DFT results

CaSr2Sb2 [P-3m1] / DFT-PBEsol / elastic stiffness c13 21.65 GPa / elastic stiffness c33 48.58 GPa / elastic stiffness c44 20.95 GPa / Poisson's ratio (Hill) 0.312 / longitudinal sound speed in the polycrystalline material 3.511 km/s / transverse acoustic velocity vT in polycrystalline form 1.836 km/s
monoclinic Sr2AsBr [C2/m] / DFT-r2SCAN / V/N 33.2 Å^3/atom
hexagonal BaPdO3 [P63mc] / DFT (LDA) / ⟨ε∞⟩ 5.670 / static refractive index n(0) averaged over directions 2.381 / linear birefringence (e-ray index minus o-ray index) 0.642
cubic Hf2FeCu [Fm-3m] / PBEsol+SOC / DOS within ~0.2 eV of EF 0.739 states/eV per atom / largest single-site spin moment (m_max) 0.646 μ_B / maximum absolute site-resolved orbital moment m_orb 0.027 μ_B
tetragonal ordered Sc0.4In0.2Ga0.4N [I4mm] / DFT-r2SCAN / formation energy from the elements -0.84 eV atom⁻¹
trigonal ErSc3In2N6 [P3m1] / PET-OMat-S (machine-learned potential) / bulk modulus K 178 GPa
rhombohedral ordered In0.6Ga0.4As0.8Sb0.2 [R3m], +1% isotropic strain within the (0001) plane / MACE-MPA-0 (machine-learned potential) / strain energy 1.640 meV per atom / mean in-plane normal stress in the tension-positive convention 0.908 GPa
orthorhombic BaNi2Si [Pmmn] / r2SCAN+rVV10 / V/N 19.5 Å^3/atom
monoclinic CsLiMgTe2 [C2/m] / MACE-MPA-0 (machine-learned potential) / V/N 35.8 Å^3/atom
tetragonal Cs2SrF4 [I4/mmm] / DFT-PBEsol / bulk modulus K 33 GPa
hexagonal RbY2TlTe4 [P-6m2] / DFT-PBEsol / conduction-band effective mass 0.50 m_0
orthorhombic HfSnO4 [Pmmm] / DFT-r2SCAN / Hill shear modulus 105.2 GPa / aggregate Young's modulus Y (VRH) 272.4 GPa / Poisson's ratio (Hill) 0.294 / longitudinal sound speed in the polycrystalline material 6.662 km/s / transverse acoustic velocity vT in polycrystalline form 3.596 km/s
orthorhombic Ta5Cu [Cmmm] / EAM (force field) / bulk modulus K 158 GPa
triclinic Sc3CuO6 [P-1] / DFT-r2SCAN / Hill shear modulus 85.40 GPa / aggregate Young's modulus Y (VRH) 222.0 GPa / Poisson's ratio (Hill) 0.300 / longitudinal sound speed in the polycrystalline material 8.126 km/s / transverse acoustic velocity vT in polycrystalline form 4.344 km/s
triclinic Co4Sb3AsS4 [P1] / MS1 / V/N 16.0 Å^3/atom
orthorhombic ScSbO4 [Cmmm], -0.8% axial strain in the [010] direction / DFT-HSE06 / computed minimum vertical band gap 3.370 eV
Zn2SnGeP4 [I-4], +3.6% shear strain between [100] and [001] / DFT-r2SCAN / strain energy 5.415 meV per atom / shear stress τ 2.270 GPa
MgHgO2 [R-3m], +2.4% uniaxial strain along [0001] / vdW-DF-C09 / computed minimum vertical band gap 1.801 eV
rhombohedral Be2Zn3S5 [R3m] / DFT-r2SCAN / V/N 17.5 Å^3/atom
orthorhombic ordered Cd0.75Zn0.25S0.25Te0.75 [Amm2] / DFT-PBEsol / Hill shear modulus 15.45 GPa / aggregate Young's modulus Y (VRH) 41.59 GPa / Poisson's ratio (Hill) 0.346 / longitudinal sound speed in the polycrystalline material 3.406 km/s / transverse acoustic velocity vT in polycrystalline form 1.654 km/s / Debye temperature from elastic constants 178.0 K
YAl3 [R-3m] / PET-OMAD-S (machine-learned potential) / bulk modulus K 80 GPa
cubic ZrAu2Ga [Fm-3m] / DFT-PBEsol / V/N 17.8 Å^3/atom
trigonal BaPbSO6 [P312] / HISS+SOC / conduction-band effective mass 0.51 m_0
rhombohedral Y2SH4 [R-3m] / PET-OMat-S+D3(BJ) (machine-learned potential) (remark: without LO-TO splitting) / highest Γ-point phonon frequency 1264 cm⁻¹